Computed values

TASK run on Ba3InS4Cl [I4/mcm], neutral missing Ba atom (10-fold site), supercell of 36 atoms finished: net spin moment of the cell = 2 μB, largest spin moment on one atom = 0.104 μB
LDA run on ramsdellite-type titanium(IV) oxide, Ti-site Ir, 1/8 substitution finished: net spin moment of the cell = 0.997 μB, largest spin moment on one atom = 0.573 μB
r2SCAN run on Cs5H4Br [C2/m], neutral H vacancy (site 1 of 2), 30-atom cell finished: net spin moment of the cell = 1 μB, largest spin moment on one atom = 0.025 μB
PBEsol run on Ag2BiO3 [Pnn2], Ag-site Zn (3-fold site), 1/8 substitution (remark: doubtful: the moment doesn't fit the electron count, so bands are partly filled on this k-mesh) finished: net spin moment of the cell = 0.614 μB, largest spin moment on one atom = 0.092 μB
HSE06 run on Sr2FeTaO6 [Fm-3m], O-site F, 1/24 substitution (remark: not the ground state) finished: net spin moment of the cell = 19 μB
LDA run on MgAl2Se4 [I-4], neutral Mg vacancy, 35-atom cell finished: net spin moment of the cell = 2 μB, largest spin moment on one atom = 0.377 μB
TASK run on rhombohedral UCaO4, neutral missing Ca atom, supercell of 24 atoms finished: net spin moment of the cell = 1.998 μB, largest spin moment on one atom = 0.273 μB
SCAN+rVV10 run on CN [Pnnm], Co substituting for C, 1 in 16 finished: net spin moment of the cell = 1 μB, largest spin moment on one atom = 0.581 μB